DFT results

With r2SCAN, we obtain for SnIrZr (space group P-62m) a density of 11.55 g/cm³, an energy above competing phases of 18 meV/atom, a cohesive energy of 6.17 eV/atom and a states at Fermi level of 0.15 per eV per atom. With r2SCAN, we obtain for UBa<sub>2</sub>As<sub>3</sub> (space group C2/m) a density of 6.35 g/cm³, an energy above competing phases of 12 meV/atom and a cohesive energy of 4.30 eV/atom. With r2SCAN, we obtain for PtLaBr (space group P2<sub>1</sub>3) a density of 7.71 g/cm³, an energy above competing phases of 354 meV/atom and a cohesive energy of 4.99 eV/atom. Calculations on Dy<sub>2</sub>PbO<sub>2</sub> (space group I4/mmm) with r2SCAN yield a density of 9.16 g/cm³, an energy above competing phases of -43 meV/atom and a states at Fermi level of 0.24 per eV per atom. Experiment gives FeB (Pnma) a density of 6.75 g/cm³. Calculations on beta-FeB with r2SCAN yield a density of 6.81 g/cm³, an energy above competing phases of 20 meV/atom and a states at Fermi level of 0.42 per eV per atom. With r2SCAN, we obtain for Bi<sub>2</sub>Ba<sub>2</sub>CsO<sub>7</sub> (space group I4/mmm) a density of 7.43 g/cm³, an energy above competing phases of 19 meV/atom, a cohesive energy of 4.29 eV/atom and a states at Fermi level of 0.10 per eV per atom. With r2SCAN+rVV10, we obtain for CrOF (space group Pmmn) a density of 4.51 g/cm³, an energy above competing phases of 50 meV/atom and a cohesive energy of 5.22 eV/atom. Calculations on MnZnSi<sub>2</sub>O<sub>6</sub> (space group C2/c) with r2SCAN+U yield a density of 3.92 g/cm³ and an energy above competing phases of 11 meV/atom. With r2SCAN, we obtain for Ni6H (space group P-3m1) a density of 8.97 g/cm³, an energy above competing phases of 36 meV/atom, a cohesive energy of 4.29 eV/atom and a states at Fermi level of 1.07 per eV per atom. Calculations on stannite CuZn2GaSe4 (space group I-42m) with r2SCAN yield a density of 5.41 g/cm³ and a cohesive energy of 3.18 eV/atom. Calculations on Bi3Se4 (space group R-3m) with r2SCAN+rVV10 yield a density of 7.67 g/cm³, an energy above competing phases of 75 meV/atom, a cohesive energy of 2.96 eV/atom and a states at Fermi level of 0.373 per eV per atom. With r2SCAN, we obtain for RbAgSn (space group I4/mmm) a density of 5.18 g/cm³, an energy above competing phases of 62 meV/atom, a cohesive energy of 2.48 eV/atom and a states at Fermi level of 0.18 per eV per atom. Experiment gives SmTe (NaCl type, Fm-3m) a density of 6.4391 g/cm³ (powder, 300 K, X-ray diffraction). With HSE06, we obtain for SmTe (space group Pm-3m) a density of 8.22 g/cm³. With r2SCAN+rVV10, we obtain for CuBiTe<sub>2</sub> (space group Pnma) a density of 7.38 g/cm³, an energy above competing phases of 50 meV/atom and a cohesive energy of 3.06 eV/atom. With r2SCAN, we obtain for NbHf<sub>2</sub>Si<sub>2</sub> (space group P4/mbm) a density of 9.75 g/cm³, an energy above competing phases of -30 meV/atom, a cohesive energy of 6.56 eV/atom and a states at Fermi level of 0.34 per eV per atom. Calculations on Li3Nb6O11 (space group P-3m1) with r2SCAN yield a density of 5.38 g/cm³, an energy above competing phases of 121 meV/atom, a cohesive energy of 6.24 eV/atom and a states at Fermi level of 0.04 per eV per atom.